With r2SCAN, we obtain for GdCuSn [#186] a ΔH_f of -0.63 eV/atom.
With r2SCAN, we obtain for Ba2NpVS6 [#12] a NN V–S separation of 2.36 Å, a NN Np–S separation of 2.59 Å and a NN Ba–S separation of 3.17 Å.
Calculations on V5O12 [#14] with r2SCAN+U yield a Bader partial charge averaged over V sites of 2.34 e and a Bader partial charge averaged over O sites of -0.98 e.
Calculations on Gd2NiO4 [#139] with r2SCAN+U shifted to the HSE06 gap yield a RI (long-wavelength limit) of 2.16, a high-frequency relative permittivity of 4.67, a refractive index at 589 nm of 2.21, a static electronic birefringence of 0.091, a birefringence Δn at 589 nm of 0.093 and a reciprocal dispersive power of 30.